Simulation summary

Ag2Al2TeSe3 in C2, (110) surface, ending in Te over Al, from the bulk band edges by r2SCAN+rVV10 → ionization potential 5.85 eV
t-ZrO2, (001) slab, O-terminated, with Zr beneath, from the bulk band edges by HSE06 → ionization potential 8.92 eV
trigonal NiMgBaF6 in P-31c, (10-11) slab, F-terminated, with Ni and F beneath, from the bulk band edges by HSE06 → ionization potential 8.04 eV
Ag2BeSnSe4 in I-4, (102) surface, ending in Se over Ag2BeSnSe2, from the bulk band edges by r2SCAN+rVV10 → ionization potential 5.76 eV
monoclinic BaSrO4 in C2/m, (010) slab, BaSrO4-terminated, with BaSrO4 beneath, from the bulk band edges by HSE06 → ionization potential 4.54 eV
celestine (SrSO4), (100) slab, O-terminated, with Sr beneath, from the bulk band edges by HSE06 → ionization potential 7.12 eV
orthorhombic BiSeBr in Pnma, (001) slab, Br-terminated, with Bi beneath, from the bulk band edges by HSE06 → ionization potential 6.95 eV
BaLa2In2O7 in P42/mnm, (100) surface, ending in half a plane of O over 2 O, from the bulk band edges by r²SCAN → ionization potential 6.03 eV
monoclinic Bi3ScBa3 in P2_1/c, (001) slab, Ba-terminated, with Bi beneath, from the bulk band edges by HSE06 → ionization potential 3.17 eV
swedenborgite (Be4NaSbO7), (0001) slab, Sb-terminated, with 4 O beneath, from the bulk band edges by r²SCAN → ionization potential 6.18 eV
BaSi2-type SrGe2, (101) slab, SrGe2-terminated, with Ge beneath, from the bulk band edges by HSE06 → ionization potential 4.08 eV
rhombohedral HfCr3GaSe8 in R3m, (01-12) slab, terminated by 3 Se, with Cr2Se beneath, from the bulk band edges by r²SCAN → ionization potential 5.93 eV
orthorhombic AlBa3O4F in Pnma, (011) slab, F-terminated, with Ba beneath, from the bulk band edges by r²SCAN → ionization potential 3.71 eV
monoclinic FePSe in P2_1/c, (001) slab, P-terminated, with Se beneath, from the bulk band edges by r²SCAN → ionization potential 5.32 eV
orthorhombic Ti4ZrPb5O15 in Cmm2, (130) slab, PbO-terminated, with O beneath, from the bulk band edges by r²SCAN → ionization potential 5.53 eV
trigonal Fe4CaBaO8 in P-31m, (10-10) slab, Fe2O3-terminated, with Fe2O3 beneath, from the bulk band edges by r2SCAN+U → ionization potential 7.48 eV